Computed values

We ran r2SCAN on Rh₂MoTi₃ (space group P3̄m1, trigonal) and found that its length of lattice vector a is 4.386 angstrom, its cell length c is 10.71 angstrom, its D_calc is 8.287 g/cm^3, its average nearest-neighbour interatomic distance is 2.639 angstrom and its shortest interatomic distance d_min is 2.593 angstrom.
When Ag on the Cu site (AgCu) in InCu₄Sc (space group F4̄3m, cubic) (1 of 16 replaced) is calculated with r2SCAN, the length of lattice vector a is 7.062 angstrom, the mean dopant-site bond length (CN = 6) is 2.572 angstrom and the volume change per atom is 2.050 %.
We ran r2SCAN on the (100) face of MgCaSb (space group I4/mmm, tetragonal) (film thickness 6.6 Å) and found that its surface energy per unit area is 0.9 J/m^2.
We ran r2SCAN on Ga₃PtSc₂YGe₂ (space group Amm2, orthorhombic) and found that its formation enthalpy is -0.9 eV/atom.
We ran LDA on Sc₆Ge₂PTe₃ (space group C2/m, monoclinic) and found that its electronic DOS in a window of about ±0.4 eV centered on the Fermi energy is 0.303 states/eV per atom.
We ran r2SCAN on Ti2CoNi3Al10 (space group Amm2) and found that its Co–neighbour distance averaged over the 12 closest atoms is 2.567 angstrom.
When Al on the Si site (AlSi) in Ir₂CaSi (space group I4₁/amd, tetragonal) (1 of 8 replaced) is calculated with PBEsol, the electronic DOS in a window of about ±0.4 eV centered on the Fermi energy is 0.445 states/eV per atom.
We ran PET-OMat-S (machine-learned potential) on Ga₂In₂S₅Se (space group C2, monoclinic) and found that its G_VRH is 19.28 GPa, its polycrystalline Young's modulus (Hill) is 53.04 GPa, its Poisson's ratio from the Hill-averaged bulk and shear moduli is 0.375, its polycrystalline longitudinal elastic wave velocity vl is 4.529 km s⁻¹, its isotropic aggregate VS is 2.024 km s⁻¹ and its θD from the mean sound velocity is 244.6 K.